{"formula": "(101) surface of α-cristobalite SiO2 with 4.9 NH2 groups per nm²", "case": "band of the rock of CH3 bonded to N (mixed with the rock of CH3 bonded to C; the higher in wavenumber of 2 such; 2 modes per cell) at the reacting site after the step N-H* + Hf(NEtMe)4 → N-Hf(NEtMe)3* + HNEtMe, 1.6 nm² supercell", "xc": "GGA-PBEsol", "remark": "not checked against measurements; one of several forms of this termination; the product may have lower forms", "infrared intensity per cell for polarization perpendicular to the surface [km/mol]": 4.1}
{"formula": "bare TiN(100) versus amorphous SiO2 with 4.1 OH per nm²", "case": "initial uptake of MoO2Br2 after the inhibitor bis(dimethylamino)dimethylsilane (100 Pa; a layer with a one-molecule gap in each cell wherever it stays), precursor at 10 Pa", "xc": "transition-state theory on r2SCAN+rVV10 (no better than guessing on published processes)", "remark": "this method missed its lab check on sticking probabilities; first steps on ideal surfaces, not a film's selectivity; one patch of a glass that a learned potential made; the slab has a lower form; this approach missed its lab check on selectivity", "log₁₀ of the uptake-rate ratio of TiN(100) to SiO2 at 250 °C": 4.4}
{"formula": "gaseous CrF5", "case": "name: chromium pentafluoride", "xc": "r2SCAN-D4//ωB97X-D3(BJ)", "remark": "not checked against measurements; a ground state's spin is unsure", "adiabatic ionization energy (AIE) with the cation as a loose complex of fragments [eV]": 13.20}
{"formula": "otherwise clean GaN(10-10)", "case": "reaction SiH3* + H* → SiH2* + H2(g) (elimination from an adsorbed fragment; the group's H leaves with the other site's H) at two bonded surface atoms (Ga-H and N-SiH3), 1.32 nm² cell", "xc": "RPBE//r2SCAN+rVV10", "remark": "not checked against measurements", "forward reaction barrier, Ea,fwd [eV]": 1.96, "energy barrier of the reverse surface reaction, from adsorbed products [eV]": 0.05, "overall barrier height, largest energy difference between any state and a later, higher one, counting desorption [eV]": 1.96}
{"formula": "SiH3N(CH3)2 + HCl → SiH3Cl + HN(CH3)2 (gas-phase protonolysis)", "xc": "ωB97M-V//ωB97X-D3(BJ)", "remark": "this method missed its lab check on activation energies", "activation enthalpy at 298 K relative to the separated reactants on the singlet surface [kJ mol⁻¹]": -23.8}
{"formula": "non-crystalline Al2O3 with 7.2 surface OH groups per square nanometer", "case": "reaction MoO2Br2 → MoO2Br* + Br* at a full inhibitor layer of bis(dimethylamino)dimethylsilane (bound by SiMe2(NMe2)2 + H* → SiC4H12N* + C2H7N; 1.8 per nm²), less one molecule per cell,, 1.11 nm² surface unit cell", "xc": "optB88-vdW//r2SCAN+rVV10", "remark": "not checked against measurements; one patch of a glass that a learned potential made; the slab has a lower form", "apparent activation energy relative to the separated reactants [eV]": -0.10, "activation energy from the adsorbed state [eV]": 1.38, "transition-state energy difference between the inhibited and uninhibited surfaces (inhibited − uninhibited, each at its best site) [eV]": 0.26, "energy change of reaction from isolated reactants to adsorbed products [eV]": -0.96}
{"formula": "gas-phase reaction ZnMe(NEt2) → Zn(NEt2) + Me", "xc": "a collision-limit estimate on r2SCAN-D4//PBE0-D3(BJ)", "remark": "not checked against measurements", "log10(k∞,max/s⁻¹) at 200 °C": -14.7, "log10(k∞,max/s⁻¹) at 300 °C": -8.9, "log10(k∞,max/s⁻¹) at 400 °C": -4.9}
{"formula": "Ni2Zn3Ge", "sg": "Fd-3m", "case": "r2SCAN structure", "xc": "LAK", "G/A (ballistic) across (001) [×10¹⁵ S/m²]": 0.551, "G/A (ballistic) across (110) [×10¹⁵ S/m²]": 0.558, "G/A (ballistic) across (111) [×10¹⁵ S/m²]": 0.554}
{"formula": "N on O's site near the interface of amorphous Al2O3 on bixbyite In2O3(001)", "case": "0.1 Å into the bixbyite In2O3 from interface 1", "xc": "TASK", "remark": "one site in one model; includes a wider rearrangement of the stack; the same calculation in HSE06 missed its lab check", "ε(+3/+2) − E_VBM of bixbyite In2O3 [eV]": 0.93, "ε(+3/0) − E_VBM of bixbyite In2O3 [eV]": 0.73, "ε(+2/0) − E_VBM of bixbyite In2O3 [eV]": 0.64}
{"formula": "reaction Ti(CH3)2(Cp)* → Ti(CH3)2* + (Cp)* on Al-terminated Al3Ti(110)", "xc": "rev-vdW-DF2", "remark": "this method missed its lab check; only an estimate, as no saddle converged", "intrinsic activation energy of the surface step, from the adsorbed reactant [eV]": 1.19}
{"formula": "*Al(C2H5)F → *AlF + *C2H5 on the Al-terminated (110) facet of Al3Ta", "xc": "RPBE//rev-vdW-DF2", "remark": "the saddle has no imaginary mode on a rigid slab; the saddle is mainly another motion than the bond's breaking", "intrinsic activation energy of the surface step, from the adsorbed reactant [eV]": 0.94}
{"formula": "iPr-dad adsorbed on Si-terminated NiSi2(111)", "case": "iPr-dad: 1,4-diisopropyl-1,4-diazabutadiene", "xc": "r2SCAN+rVV10//rev-vdW-DF2", "remark": "the same calculation in rev-vdW-DF2 missed its lab check on binding energies", "harmonic free energy of adsorption at 10 Pa and 200 °C [eV]": -1.45, "harmonic free energy of adsorption at 10 Pa and 300 °C [eV]": -1.15, "harmonic free energy of adsorption at 10 Pa and 400 °C [eV]": -0.84}
{"formula": "clean W(110)", "case": "reaction Mo(PhEt)2 → C16H19Mo* + H* (by C-H scission; Mo(PhEt)2 = bis(ethylbenzene)molybdenum) at a full inhibitor layer of pyridine (bound by pyridine → C5H4N* + ½ H2; 4.7 per nm²), less one molecule per cell,, 1.48 nm² surface unit cell", "xc": "r2SCAN+rVV10", "remark": "not checked against measurements; a spectator ligand has slipped on or left its metal; other bonds change too; the inhibitors move aside, over an unknown barrier", "activation energy from the adsorbed state [eV]": 1.21}
{"formula": "a free-standing (101) film of 6 cation layers cut from rutile (P42/mnm) TiO2", "case": "2×1 cell, with 3 H2O taken up on each face per 50 Å² cell", "xc": "r2SCAN+rVV10", "remark": "not checked against measurements; sensitive to the arrangement of H", "average cation–OH bond length for OH coordinated to 2 cations on the lower-vacuum-level face [Å]": 2.01, "average Bader charge of OH bonded to 2 cations on the surface with the lower vacuum level [e]": -0.62, "average cation–H2O bond length for H2O coordinated to 1 cation on the lower-vacuum-level face [Å]": 2.18, "average H2O Bader charge on the termination with the lower vacuum level (species bound to 1 cation) [e]": 0.02}
{"formula": "unpassivated In0.5Ga0.5As(110) surface", "case": "etch step *InCl2 + Cl2(g) → *InCl2-Cl + Cl (on 1 As and 1 In) (Cl2 splitting its Cl-Cl bond; once the site has reacted with 2 Cl2), surface unit cell of 1.46 nm²", "xc": "r2SCAN+rVV10", "remark": "not checked against measurements; the alloy is an ordered stand-in", "overall reaction energy of the same dissociative step from non-interacting reactants to the most stable final state found (which may not be bonded as written) [eV]": -2.77}
{"formula": "β-trisilicon tetranitride", "sg": "P63/m", "case": "platinum substituting for silicon (Pt(Si)), charge -1, spin 1/2, about C1 symmetry, nucleus: Si with 4 N at 1.66 to 1.75 Å, 3.18 Å from the atom with the most spin, mean of 2 alike", "xc": "PBEsol on HSE06 geometries", "remark": "the isotropic part lacks core polarization", "isotropic HFCC of ²⁹Si [MHz]": 6.64, "²⁹Si anisotropic HFCC A_aniso (A∥ = A_iso + 2A_aniso) [MHz]": -1.19}
{"formula": "tetragonal Re2Al", "sg": "I4/mmm", "case": "Al-rich by 0.2 at.%", "xc": "r2SCAN + transition-state theory with r2SCAN vibrations", "remark": "this method missed its lab check on diffusion in compounds; a lower path may exist", "Ea(Al, ⊥ c, 300 °C) for net transport, non-tracer [eV]": 3.75, "log10 of the mass-transport (not tracer) diffusion coefficient of Al in cm²/s at 100 °C in the basal plane": -54.2, "log10 of the mass-transport (not tracer) diffusion coefficient of Al in cm²/s at 300 °C in the basal plane": -36.6, "log10 of the mass-transport (not tracer) diffusion coefficient of Al in cm²/s at 400 °C in the basal plane": -31.7, "D0,⟂c(Al), net-transport diffusion coefficient, not tracer [cm²/s]": 0.0002, "activation volume for net-transport (non-tracer) diffusion of Al in the basal plane [atomic volumes]": 0.97}
{"formula": "W in place of one Mo atom in the top plane of the Mo(100) surface", "xc": "r2SCAN+rVV10 on rescaled rev-vdW-DF2 geometries", "remark": "the same calculation in rev-vdW-DF2 missed its lab check on pure metals; a whole plane shifted sideways, so it may depend on the slab's size", "ΔE_sub (W from W(s), Mo to Mo(s)) [eV]": 0.44, "seg. energy (ref. like site at depth 4.6 Å, negative favors this site) [eV]": 0.41}
{"formula": "an O vacancy with added N near the interface of amorphous Al2O3 on amorphous InGa3Zn2O8", "case": "4.9 Å into the amorphous InGa3Zn2O8 from interface 1", "xc": "HSE06 hybrid DFT", "remark": "one site in one model", "net spin magnetic moment in charge state 0 [Bohr magnetons]": 1, "N–Ga bond length, the shortest bond of the N atom, in charge state 0 [Å]": 1.925, "Q(N) from IAO analysis, charge state 0 [e]": -0.80, "maximum Hirshfeld spin moment on a single atom (N), charge state 0 [Bohr magnetons]": 0.78}
{"formula": "hexagonal osmium (Os)", "sg": "P63/mmc", "case": "freestanding 1.78-nm-thick (11-20)-oriented thin film, 13-layer slab at 300 K, current in the [1-100] direction", "xc": "PBEsol on rescaled r2SCAN geometries", "remark": "not checked against measurements; the relaxation wasn't fully converged; functionals differ widely on its moments", "ballistic conductance per unit width for a Fermi level shift of -0.2 eV [G₀/nm]": 13.4, "ballistic conductance per unit width for a Fermi level shift of -0.1 eV [G₀/nm]": 14.9, "ballistic conductance per unit width for a Fermi level shift of +0.1 eV [G₀/nm]": 16.0, "ballistic conductance per unit width for a Fermi level shift of +0.2 eV [G₀/nm]": 16.3}
{"formula": "Se-doped InP (F-43m, 3.1×10²⁰ cm⁻³, 1.56% of P sites substituted)", "case": "periodic doping with neutral atoms, cell held at the pristine r2SCAN+rVV10 size and shape", "xc": "r2SCAN meta-GGA", "remark": "not checked against measurements", "spin–orbit coupling (SOC) contribution to the Fermi level position above the conduction band bottom for rigid-band filling of the pure host to the same electron density [eV]": -0.002}
{"formula": "Br on N's site in free-standing monolayer h-BN", "xc": "rev-vdW-DF2", "remark": "a further charge may be stable", "q at EF = E_VBM + Eg/2 [e]": 0.00}
{"formula": "the gas-phase reaction Ca(OiPr)2 → CaH(OiPr) + Me2CO", "xc": "ωB97M-V", "modulus of the imaginary harmonic frequency of the transition structure [cm^-1]": 157, "interatomic distance between carbon and hydrogen in the transition state, for the bond that breaks [Å]": 2.410, "interatomic distance between calcium and oxygen in the transition state, for the bond that breaks [Å]": 2.296, "d(Ca-H) of the forming bond in the transition state [Å]": 2.107}
{"formula": "w-Ga0.75Sc0.25N:La with La at 12.5% of cation sites", "case": "unstressed single-domain crystal, disorder represented by a single Ga30Sc12La6N48 quasirandom cell", "xc": "r2SCAN+rVV10", "frozen-ion piezoelectric constant e33 [C/m²]": -0.90, "internal-relaxation part of the piezoelectric stress coefficient e33 [C/m²]": 2.81, "clamped-ion elastic constant C33 [GPa]": 329}
{"formula": "Al(CH3CH(CH2)CH3)F2 adsorbate on RuAl(100) with Al termination", "xc": "detailed balance with unit sticking on rev-vdW-DF2", "remark": "this method missed its lab check on binding energies", "log10 of the desorption rate constant in s⁻¹ at 200 °C": -8.5, "log10 of the desorption rate constant in s⁻¹ at 300 °C": -3.9, "log10 of the desorption rate constant in s⁻¹ at 400 °C": -0.6}
{"formula": "otherwise H-covered Si(001)-2×1", "case": "band of the rock of CH3 bonded to Ge (2 modes per cell) at the reacting site after the step SiH3CH3(g) → SiH3* + CH3* (at the two atoms of one dimer (bare Ge and bare Ge)), 2.4 nm² cell", "xc": "rev-vdW-DF2", "remark": "the product may have lower forms", "intensity-weighted ⟨ν̃_harm⟩ [cm^-1]": 769}
{"formula": "amorphous In-Zn-O with In:Zn = 1:5", "case": "Zn atom (bonded to 4 O; 3.29 Å from the defect) at interstitial H (charge -1; as a hydroxyl; nearest metals Zn at 2.4 Å, Zn at 2.5 Å, Zn at 2.5 Å, Zn at 2.6 Å and Zn at 2.7 Å)", "xc": "r2SCAN meta-GGA", "remark": "such values missed their lab check; a learned potential made the glass; metals trap two of the electrons, and in HSE06 such forms are almost never as stable as charge +1; includes a lasting rearrangement of the glass", "⁶⁷Zn NQCC (C_Q) [MHz]": 13.2, "EFG asymmetry parameter η": 0.85}
{"formula": "electron-induced heterolytic cleavage ZrBr4 → ZrBr3⁺ + Br⁻ in the gas phase", "xc": "r2SCAN-D4//ωB97X-D3(BJ)", "remark": "not checked against measurements", "thermodynamic threshold (T = 0 K) [eV]": 8.54}
{"formula": "B-ditantalum pentoxide", "case": "copper interstitial defect (Cu(i))", "xc": "HSE06 hybrid DFT", "remark": "a further charge may be stable; a lower state may be missing; this method missed its lab check", "most positive stable charge state [e]": 3, "q_min (lowest stable charge state) [e]": 0.00}
{"formula": "NH2(ads) → NH(ads) + H(ads) on Si-terminated PtSi(011) (axes b < a < c)", "xc": "RPBE//rev-vdW-DF2", "intrinsic activation energy of the surface step, from the adsorbed reactant [eV]": 1.95}
{"formula": "InGaZnO4 with an amorphous structure", "case": "Zn atom (bonded to 4 O; 3.71 Å from the defect) at an O vacancy (charge 0; the missing O was bonded to 3 In and 1 Zn; nearest metals In at 1.5 Å, In at 2.0 Å, In at 2.4 Å, Zn at 2.5 Å and Zn at 3.1 Å)", "xc": "r2SCAN meta-GGA", "remark": "such values missed their lab check; a learned potential made the glass", "⁶⁷Zn NQCC (C_Q) [MHz]": 21.2, "EFG asymmetry parameter η": 0.57}
{"formula": "the gas-phase ion-pair formation e⁻ + [AlH3]2 → AlH3⁺ + AlH3⁻ + e⁻", "xc": "CCSD(T)//ωB97X-D3(BJ)", "remark": "not checked against measurements", "thermodynamic threshold (T = 0 K) [eV]": 11.54}